Calculated properties

- Y2ScInN4 (No. 47), under an applied pressure of 2.5 GPa: GGA-PBEsol volume 13.0 Å³ per atom
- SrAlGaTe4 (No. 23): GGA-PBEsol hole mass (harmonic mean over directions) 0.272 m_e, shear modulus (Hill average) 17.51 GPa, Young's modulus (Hill average) 43.53 GPa, highest zone-centre vibration of the computed cell 315.2 cm⁻¹, energy of mixing from SrAl2Te4 and SrGa2Te4 in the I422 structure 1.176 meV/atom, Poisson's ratio (Hill average) 0.243